GeMgO6Sc2 [P-3m1] | SevenNet-l3i5 (machine-learned potential) | lowest zone-centre optic mode frequency (negative when imaginary) 51.39 1/cm